We ran r²SCAN on Ti3Sn7O20 (Cmmm) and found that its static permittivity is 21.7.

We ran r²SCAN on InMg₂PN₄ (Pmn2₁) (at 600 K) and found that its frequency below which heat is carried (50%) is 63 cm-1 and its frequency below which heat is carried (90%) is 237 cm-1.